Simulation summary

1. VHoB3C in Pbam: GGA-PBE lattice parameter along the a axis 5.817 angstrom, unit-cell parameter b 11.03 angstrom, lattice constant c 3.577 angstrom
2. ordered Ge0.25Si0.75O2 in P3: PBE0@PBE calculated energy gap 7.40 eV
3. Sn4As in I4/mmm: AM05 average volume per atom 25.1 Å³ per atom
4. AgRbO in I4/mmm, -1.5% (001) biaxial strain: HSE06@PBE calculated min. direct gap 3.038 eV
5. GaB5N4P2 in Amm2: r2SCAN+D3(BJ) (remark: doubtful: it includes the strain energy of another functional's geometry) enthalpy of formation -0.34 eV atom⁻¹
6. Al11Ta2Ti3 in P4mm: r2SCAN meta-GGA density of states N(E) averaged over approximately EF ± 0.4 eV 0.367 states/eV per atom
7. ZnTaScAs in Pmmn: GGA-PBEsol average volume per atom 18.2 Å³ per atom
8. ordered AlP0.5As0.5 in P-4m2, +2.4% (001) biaxial strain, out-of-plane dimension fixed: GLLB-SC calculated energy gap 2.44 eV
9. C15 TaV2 in Fd-3m: GGA-PBEsol lattice parameter along the a axis 7.047 angstrom, ρ 10.74 g cm⁻³, average nearest-neighbor distance 2.635 angstrom, shortest Ta–neighbor distance in the first coordination shell 2.922 angstrom, longest Ta bond length in the first coordination shell 3.051 angstrom [expt.: a = 7.16 Å (MgCu2 type, neutron diffraction)]
10. Zn2PCl in P-4m2: SevenNet-0 (machine-learned potential) lowest zone-center optical phonon frequency (negative if imaginary) -113.2 cm-1
11. aluminium oxide in R-3, +3% shear, axes [1-100] and [0001]: B3LYP calculated min. direct gap 8.100 eV [expt.: unstrained Al2O3 (sapphire, R-3c): band gap 9.0 eV (300 K)]
12. Al2In2FeTb in Cmcm: GGA-PBE lattice parameter along the a axis 4.110 angstrom, unit-cell parameter b 16.70 angstrom, lattice constant c 6.960 angstrom
13. Ga3Pd4Si in R3: GGA-PBE density of states N(E) averaged over approximately EF ± 0.2 eV 0.207 states/eV per atom
14. HgZnS2 in P3m1, +1.6% uniaxial strain along [0001]: Stillinger-Weber (force field) (remark: without LO-TO splitting) top zone-centre optical mode 443 cm-1
15. Na3PS2Se2 in Fmm2: GGA-PBEsol calculated energy gap 1.45 eV
16. GeZnSSe in P-6m2: rev-vdW-DF2 calculated energy gap 0.48 eV
17. Fe3GaO6 in R3, with the lattice vectors of InFe3O6: r2SCAN+rVV10 magnetic moment per atom 0.50 Bohr magnetons per atom
18. Sn3Mn3SiO8 in Cmc21: PBE+U average volume per atom 19.7 Å³ per atom
19. chromium trichloride, two-dimensional crystal: HSEsol E_vac − E_CBM 4.57 eV
20. ordered In0.625Ga0.375N in Cmm2: GGA-PBEsol average volume per atom 13.8 Å³ per atom
21. ReMo2S3Se3, two-dimensional crystal, both in-plane lattice constants changed by +0.75%: GGA-PBEsol (remark: doubtful) electron work function 4.06 eV
22. ordered BaIn0.5Ga0.5O2F in I4/mmm: DFT-LDA (remark: doubtful) hole effective mass (harmonic mean over directions) 0.991 m0
23. RbK2Mn2F7 in I4/mmm, +1.5% biaxial strain in the (001) plane: r2SCAN meta-GGA (remark: not the ground state; without LO-TO splitting) top zone-centre optical mode 421 cm-1
24. Cu5IrWTi3 in Amm2: DFT-LDA enthalpy of formation -0.08 eV atom⁻¹
25. hafnium dioxide in C2/m: r2SCAN meta-GGA (remark: doubtful) hole effective mass (harmonic mean over directions) 4.344 m0
26. ordered K0.5Li0.5Ta0.75Nb0.25O3 in R3: GGA-PBEsol (remark: doubtful) hole effective mass (harmonic mean over directions) 1.965 m0
27. ZnSiCl6 in P-3: AM05 me* 1.56 m0
28. NaLaOS in P4/nmm: MACE-MPA-0 (machine-learned potential) elastic constant C44 22.17 GPa, Poisson's ratio (Voigt–Reuss–Hill average) 0.286, longitudinal wave velocity of the polycrystalline aggregate 4.802 km s⁻¹, transverse acoustic velocity vT in polycrystalline form 2.631 km s⁻¹, Debye temperature from elastic wave velocities 321.8 K
29. YInN2 in P4/mmm: PET-MAD-S 1.6 (machine-learned potential) average volume per atom 13.7 Å³ per atom
30. Li2Al2SiGe3O12 in P1, +1.6% uniaxial strain along [100], other dimensions held: rigid-ion Morse (force field) E_strain 1.876 meV/atom, axial stress under uniaxial loading (tensile positive) 3.476 GPa
31. Ti2ZrBa3O9 in Cmmm, uniaxial strain ε = -1.5% along [100]: MACE-MPA-0+D3(BJ) (machine-learned potential) average volume per atom 13.5 Å³ per atom
32. AlMnLa2O6 in P4/mmm, pressurized to 10 GPa: PET-OMat-S (machine-learned potential) average volume per atom 11.0 Å³ per atom